DFT results

YbCdGe [P31m, No. 157], neutral Yb antisite on the Cd site, 27-atom cell, from the pure elements; PET-OMat-S (machine-learned potential); formation energy -0.66 eV
Zr8Al2C3N3 [P-3m1], neutral N vacancy (site 1 of 2), 48-atom cell, from the pure elements; r2SCAN+rVV10+SOC (remark: doubtful: it includes the strain energy of another functional's geometry); formation energy 3.83 eV
Zr<sub>2</sub>V<sub>3</sub>Pt [P6<sub>3</sub>/mmc, No. 194], neutral Pt antisite on the Zr site, 36-atom cell, from the pure elements; optB88-vdW (remark: doubtful: it includes the strain energy of another functional's geometry); formation energy -0.13 eV
Ti<sub>3</sub>RhZn<sub>2</sub> [P4mm, No. 99], neutral Ti vacancy (next to 9 Ti and 5 Zn), 24-atom cell, from the pure elements; MACE-MPA-0 (machine-learned potential); formation energy 2.08 eV
Hf2InN [P63/mmc], neutral C interstitial, 32-atom cell, from the pure elements; HSE06 (remark: doubtful: it includes the strain energy of another functional's geometry); formation energy 1.71 eV
Ni2TlSe2 [I4/mmm], neutral Se-on-Ni antisite, 25-atom cell, from the pure elements; PBEsol; formation energy 1.39 eV
MgScAlO4 [Imma], neutral Sc vacancy, 28-atom cell, from the pure elements; LDA (remark: doubtful: it includes the strain energy of another functional's geometry); formation energy 13.99 eV
MgCdZn4O6 [P3], neutral O vacancy (next to 1 Cd, 1 Mg and 2 Zn), 36-atom cell, from the pure elements; PBEsol; formation energy 3.66 eV
HfPt<sub>6</sub>Ag [P4/mmm, No. 123], neutral Ag antisite on the Hf site, 32-atom cell, from the pure elements; HSE06 (remark: doubtful: it includes the strain energy of another functional's geometry); formation energy 5.44 eV
MgCdZn<sub>2</sub>O<sub>4</sub> [P2/m, No. 10], neutral Mg vacancy, 32-atom cell, from the pure elements; PBEsol; formation energy 6.08 eV
Pt12GaSn3 [P4/mmm], neutral Ga-on-Sn antisite (site 2 of 2), 32-atom cell, from the pure elements; r²SCAN; formation energy -0.21 eV
KCuH<sub>2</sub> [C2/m, No. 12], neutral Cu vacancy, 32-atom cell, from the pure elements; LDA (remark: doubtful: it includes the strain energy of another functional's geometry); formation energy 1.66 eV
Mo<sub>3</sub>Rh<sub>5</sub> [Amm2, No. 38], neutral Rh vacancy (site 1 of 3), 32-atom cell, Mo-rich; r²SCAN; formation energy 2.33 eV
MgYAgCu [F-43m, No. 216], neutral Ag vacancy, 32-atom cell, from the pure elements; PET-OMat-S (machine-learned potential); formation energy 0.72 eV
Zr4Nb2C3N3 [C2/m], neutral C-on-N antisite (site 1 of 2), 36-atom cell, from the pure elements; HSE06 (remark: doubtful: it includes the strain energy of another functional's geometry); formation energy 1.68 eV
Hf4Zr3N8 [C2/m], neutral B interstitial, 30-atom cell, from the pure elements; HSE06 (remark: doubtful: it includes the strain energy of another functional's geometry); formation energy 2.63 eV
MgAg<sub>2</sub>Ga<sub>5</sub> [Pbam, No. 55], neutral Ag vacancy, 32-atom cell, from the pure elements; HSE06 (remark: doubtful: it includes the strain energy of another functional's geometry); formation energy -0.14 eV
Y2AuZn7 [P-4m2], neutral Zn vacancy (site 4 of 5), 30-atom cell, from the pure elements; PET-MAD-S 1.6 (machine-learned potential) (remark: doubtful: it relaxed to a cell whose proportions differ from the given one's by over 8%); formation energy 0.85 eV
In8P7Sb [R3m], neutral Sb-on-P antisite (site 6 of 7), 48-atom cell, from the pure elements; AM05 (remark: doubtful: it includes the strain energy of another functional's geometry); formation energy 0.39 eV
Ag<sub>4</sub>BiSb [F-43m, No. 216], neutral Ag antisite on the Sb site, 48-atom cell, from the pure elements; r²SCAN (remark: doubtful); formation energy -0.51 eV
RbCaVCl<sub>6</sub> [P312, No. 149], neutral vanadium self-interstitial, 27-atom cell, from the pure elements; r²SCAN (remark: doubtful: the run may have ended in a false, metastable or unconverged electronic or spin state); formation energy -2.51 eV
AgAu<sub>3</sub>Cu<sub>2</sub>Sn<sub>2</sub> [Pm, No. 6], neutral Ag vacancy, 32-atom cell, from the pure elements; BEEF-vdW (remark: doubtful: it includes the strain energy of another functional's geometry); formation energy -0.24 eV
In<sub>5</sub>Al<sub>3</sub>As<sub>4</sub>Sb<sub>4</sub> [R3m, No. 160], neutral O in an interstitial position, 48-atom cell, from the pure elements; MACE-MPA-0 (machine-learned potential); formation energy -0.99 eV
V11Fe [C2/m], neutral V vacancy (site 4 of 5), 24-atom cell, Fe-rich; PBEsol; formation energy 3.09 eV
Ag4CuIn3 [P3m1], neutral Cu vacancy, 32-atom cell, from the pure elements; HSE06 (remark: doubtful: it includes the strain energy of another functional's geometry); formation energy 0.36 eV
Na<sub>2</sub>SrSnCl<sub>6</sub> [R3, No. 146], neutral Sr antisite on the Na site (site 1 of 2), 30-atom cell, from the pure elements; OFR2 (remark: doubtful: it includes the strain energy of another functional's geometry); formation energy -0.90 eV
Cd<sub>3</sub>Hg<sub>3</sub>SeTe<sub>5</sub> [Pmm2, No. 25], neutral Hg vacancy (site 3 of 3), 24-atom cell, from the pure elements; PBEsol; formation energy 1.97 eV
IrPd<sub>3</sub> [I4/mmm, No. 139], neutral Pd vacancy (site 1 of 2), 32-atom cell, Ir-rich; r²SCAN; formation energy 1.64 eV
Ga<sub>3</sub>Al<sub>4</sub>BN<sub>8</sub> [Cm, No. 8], neutral Al vacancy (site 2 of 3), 32-atom cell, from the pure elements; r2SCAN+D3(BJ) (remark: doubtful); formation energy 9.14 eV
Ga<sub>4</sub>N<sub>3</sub>P [I-42m, No. 121], neutral N vacancy (site 1 of 2), 32-atom cell, from the pure elements; MACE-MPA-0 (machine-learned potential); formation energy 2.10 eV
BaSr2CaSe4 [P2/m], neutral Ca-on-Ba antisite, 32-atom cell, from the pure elements; r²SCAN; formation energy 0.08 eV
Ni<sub>2</sub>Sn<sub>3</sub> [P6<sub>3</sub>/mmc, No. 194], neutral Sn vacancy (10-fold site), 30-atom cell, Sn-rich; rMS-RPBEl (remark: doubtful: it includes the strain energy of another functional's geometry); formation energy 1.70 eV